Computed values

Calculations on a lithium interstitial in In1 N1 with r²SCAN yield a Li–N nearest-neighbour bond length for charge +1 of 2.04 Å.